When the tetragonal Co2 Ni1(001) surface (I41/amd, No. 141) (10.3 Å film) is calculated with r²SCAN (remark: doubtful: it includes the strain energy of another functional's geometry), the specific surface energy is 2.43 J/m2.

We ran GGA-PBEsol on orthorhombic Ca1 O2 (Pna21, No. 33) and found that its average volume per atom is 12.3 Å3/atom.

When the trigonal C2 Sc1 Se2 Y3(11-20) surface (P3m1, No. 156) (5.5 Å film) is calculated with DFT-LDA, the computed band gap Eg is 0.32 eV.

We ran DD-r2SCANH on a P substitutional on S (P_S) (site 2 of 2) in tetragonal Cd5 O1 S4 (I-4m2, No. 119) (1 in 12) and found that its computed largest eigenvalue gap in the neighborhood of the Fermi level is 1.334 eV, its computed energy gap between occupied and unoccupied states is 1.334 eV, its net spin magnetic moment per cell is 1 μB and its maximum spin magnetic moment on a single atom is 0.460 μB.

We ran r²SCAN on the (10-10) surface of CdZn2S3 (P31m) (5.8 Å film) and found that its ionization energy is 6.21 eV.

When an In substitutional on Ga (In_Ga) (site 2 of 2) in tetragonal ordered Ga0.75Al0.25P (I-42m, No. 121) (1 in 15) is calculated with r²SCAN, the lattice constant a is 5.481 angstrom, the c-axis lattice parameter is 10.96 angstrom, the average nearest-neighbor distance at the 4-coordinate dopant site is 2.515 angstrom and the relative change in mean atomic volume is 1.202 %.

We ran GGA-PBEsol on a Fe substitutional on Ir (Fe_Ir) in tetragonal Al3 Ir1 (P42/mnm, No. 136) (1 in 8) and found that its substitution energy is 0.73 eV.

When neutral antisite S on the Cd sublattice (S_Cd) (site 4 of 5) in monoclinic ordered CdS0.6Te0.4 (Cm, No. 8) (30-atom cell, from the pure elements) is calculated with PET-MAD-S 1.6 (machine-learned potential), the E_form is 2.62 eV.

When the (001) surface of YFeF6 (Fm-3m) (8.2 Å film) is calculated with r²SCAN, the specific surface energy is 0.58 J/m2.

When La substituting for Ba in Ba2CuGa3Ge4 (P-4m2) (10% La) is calculated with GGA-PBEsol (remark: doubtful), the density of states within about 0.4 eV of the Fermi energy is 0.290 states/eV per atom.

When the trigonal In1 Sn1 Y1(11-20) surface (P3m1, No. 156) (9.1 Å film) is calculated with GGA-PBEsol, the computed band gap Eg is 0.00 eV.

We ran GGA-PBEsol on monoclinic Al1 Hf2 Ni5 Pt8 (Cm, No. 8) (middle pair) (remark: doubtful: the cells may differ in a second way, such as a distortion that only some of them made, so their differences needn't come from the stated change) and found that its pair interaction energy (negative = attractive) is 1.446 eV.